DFT results

Ni5AsTeSe in Cmcm
functional: GAM
remark: doubtful: it includes the strain energy of another functional's geometry
mixing energy relative to Ni5AsTe2 and Ni5AsSe2 in the I4/mmm structure: 1.116 meV per atom